Simulation summary

At the DFT-r2SCAN level, a Bi<sub>Nb</sub> center in D022 NbAl<sub>3</sub> (1 in 9) shows a density of states within about 0.4 eV of the Fermi level of 0.287 states/eV per atom. At the DFT-HSE06 level, trigonal Zn<sub>15</sub>CdS<sub>10</sub>Te<sub>6</sub> in P3m1, #156 (far pair) shows a calculated widest gap near the Fermi level of 1.135 eV, a calculated gap between filled and empty levels of 1.135 eV and an interaction energy of the pair (negative for attraction) of -0.040 eV.